Calculated properties

Compound  System  Functional  Remark  Doping-induced shift of the lowest level of the split conduction band edge [eV]  Fraction of conduction-band-edge spectral weight in the lowest of the split levels [%]  Conduction band edge shift ΔE$_c$ on doping (second-lowest split level) [eV]  Spectral weight of the second-lowest level formed by splitting of the conduction band edge E$_c$ [%]
Fd-3m Ge_(1−x)In_x with x = 0.463% (2.0×10²⁰ substitutional In atoms per cm³)  neutral dopants on a regular lattice, r2SCAN cell of the dopant-free crystal, SOC off, L valley used for the CBM  TASK on r2SCAN geometries  not checked against measurements  0.011  74  0.056  24